Computed values

MgO by r²SCAN => wavenumber of the highest-lying longitudinal polar phonon 719 cm⁻¹; vs measured: zone-centre LO phonon = 92.2 meV
tetragonal WAlSr2O6 [I4/mmm, No. 139] by r2SCAN+U and HSE06 => wavenumber of the highest-lying longitudinal polar phonon 831 cm⁻¹